- α-cristobalite SiO₂(101) with an F coverage of 4.9 nm⁻², ligand transfer F* + WCl6 → Cl* + WFCl5, which hands Cl to a top Si atom (originally bonded to 3 O and 1 F), 1.63 nm² slab cell: transition-state theory on rev-vdW-DF2//r2SCAN+rVV10 (remark: r2SCAN+rVV10 missed its lab check on barriers) log10(rate/s⁻¹) per free site, from the gas at 1 Torr and 150 °C -18.7, log10(rate/s⁻¹) per free site, from the gas at 1 Torr and 250 °C -15.1, log10(rate/s⁻¹) per free site, from the gas at 1 Torr and 350 °C -12.6, log10 of the surface reaction rate constant in s⁻¹ at 150 °C, from the adsorbed state -10.5, log10 of the surface reaction rate constant in s⁻¹ at 250 °C, from the adsorbed state -6.3, log10 of the surface reaction rate constant in s⁻¹ at 350 °C, from the adsorbed state -3.5
- H-covered Ge(110), reaction SiH3CH3(g) + H* → SiH2CH3* + H2(g) (exchange with a surface group; the two bonds swap partners) at a surface Ge atom, in-plane supercell area 1.36 nm²: transition-state theory on RPBE//r2SCAN+rVV10 (remark: not checked against measurements) log10(rate/s⁻¹) per free site from the gas at 1 Torr, 300 °C -19.7, log10(rate/s⁻¹) per free site from the gas at 1 Torr, 400 °C -16.3, log10(rate/s⁻¹) per free site from the gas at 1 Torr, 500 °C -13.9
- bare GaAs (001) slab with a c(4×4)β surface reconstruction, reaction Bi(CH3)3(g) → Bi(CH3)2* + CH3* (dissociative adsorption) at the two atoms of one dimer (bare As and bare As), dimer located midway along its block, lateral cell area 1.28 nm²: transition-state theory on RPBE//r2SCAN+rVV10 (remark: r2SCAN+rVV10 missed its lab check on barriers) log10(rate/s⁻¹) per free site from the gas at 1 Torr, 400 °C -15.5, log10(rate/s⁻¹) per free site from the gas at 1 Torr, 550 °C -12.2, log10(rate/s⁻¹) per free site from the gas at 1 Torr, 700 °C -10.0
- clean GaSb (110), reaction PH3(g) → PH2* + H* (dissociative adsorption; PH2 goes to the Ga atom and H to the Sb atom) at two bonded surface atoms (bare Ga and bare Sb), in-plane supercell area 1.58 nm²: transition-state theory on HSE06-D3(BJ)//r2SCAN+rVV10 (remark: r2SCAN+rVV10 missed its lab check on barriers) log10(rate/s⁻¹) per free site from the gas at 1 Torr, 400 °C -1.4, log10(rate/s⁻¹) per free site from the gas at 1 Torr, 550 °C -0.6, log10(rate/s⁻¹) per free site from the gas at 1 Torr, 700 °C 0.0, log10 of the surface reaction rate constant in s⁻¹, starting from the adsorbed state, at 400 °C 2.1, log10 of the surface reaction rate constant in s⁻¹, starting from the adsorbed state, at 550 °C 4.1, log10 of the surface reaction rate constant in s⁻¹, starting from the adsorbed state, at 700 °C 5.4
- clean InN(000-1)-(2×2) with In adatoms, reaction C3H8(g) → CH(CH3)2* + H* (dissociative adsorption; CH(CH3)2 goes to the In adatom and H to the N rest atom) at an adatom and the nearest rest atom (bare In and bare N), in-plane supercell area 1.30 nm²: transition-state theory on HSE06-D3(BJ)//r2SCAN+rVV10 (remark: r2SCAN+rVV10 missed its lab check on barriers; a spin crossing wasn't calculated) log10(rate/s⁻¹) per free site from the gas at 1 Torr, 400 °C 4.1, log10(rate/s⁻¹) per free site from the gas at 1 Torr, 550 °C 4.0, log10(rate/s⁻¹) per free site from the gas at 1 Torr, 700 °C 3.9, log10 of the surface reaction rate constant in s⁻¹, starting from the adsorbed state, at 400 °C 11.1, log10 of the surface reaction rate constant in s⁻¹, starting from the adsorbed state, at 550 °C 11.5, log10 of the surface reaction rate constant in s⁻¹, starting from the adsorbed state, at 700 °C 11.8
- bare GaP(110), reaction H2S(g) → SH* + H* (dissociative adsorption; SH goes to the Ga atom and H to the P atom) at two bonded surface atoms (bare Ga and bare P), A_cell = 1.25 nm²: transition-state theory on r2SCAN+rVV10 (remark: this method missed its lab check on barriers) log10(r/s⁻¹) per free site from the gas at 1 Torr and 400 °C 2.9, log10(r/s⁻¹) per free site from the gas at 1 Torr and 550 °C 2.9, log10(r/s⁻¹) per free site from the gas at 1 Torr and 700 °C 2.9, base-10 logarithm of the forward reaction rate constant (s⁻¹) from the adsorbed complex at 400 °C 6.9, base-10 logarithm of the forward reaction rate constant (s⁻¹) from the adsorbed complex at 550 °C 8.0, base-10 logarithm of the forward reaction rate constant (s⁻¹) from the adsorbed complex at 700 °C 8.8
- (100) surface of β-ZrF₄, ligand transfer F* + CH3COCl → Cl* + CH3COF, which hands Cl to a top Zr atom (originally bonded to 6 F), 1.54 nm² slab cell: transition-state theory on ωB97M-V//r2SCAN+rVV10 (remark: r2SCAN+rVV10 missed its lab check on barriers; a higher saddle may lie on the way; a lower path may exist; the products lie above the transition state) log10(rate/s⁻¹) per free site, from the gas at 1 Torr and 250 °C 2.9, log10(rate/s⁻¹) per free site, from the gas at 1 Torr and 350 °C 2.5, log10 of the surface reaction rate constant in s⁻¹ at 150 °C, from the adsorbed state 1.0, log10 of the surface reaction rate constant in s⁻¹ at 250 °C, from the adsorbed state 3.3, log10 of the surface reaction rate constant in s⁻¹ at 350 °C, from the adsorbed state 4.9
- hydroxylated rutile SnO2(110), with 4.7 terminal OH and 4.7 bridging OH per nm², reaction O-Sn(OMe)3* + H2O → O-Sn(OH)(OMe)2* + MeOH (co-reactant's ligand exchange; following O-H* + Sn(OMe)4 → O-Sn(OMe)3* + MeOH; the grafted Sn is bonded to one O and one OH of the surface), A_cell = 1.29 nm²: transition-state theory on HSE06-D3(BJ)//r2SCAN+rVV10 (remark: r2SCAN+rVV10 missed its lab check on barriers; a barrierless path may exist; a lower path may exist; sensitive to the slab's thickness; the products lie above the transition state; the starting surface has a lower form) log10(r/s⁻¹) per free site from the gas at 1 Torr and 200 °C 4.9, log10(r/s⁻¹) per free site from the gas at 1 Torr and 300 °C 4.3, log10(r/s⁻¹) per free site from the gas at 1 Torr and 400 °C 4.0, base-10 logarithm of the forward reaction rate constant (s⁻¹) from the adsorbed complex at 100 °C 7.8, base-10 logarithm of the forward reaction rate constant (s⁻¹) from the adsorbed complex at 200 °C 8.9, base-10 logarithm of the forward reaction rate constant (s⁻¹) from the adsorbed complex at 300 °C 9.7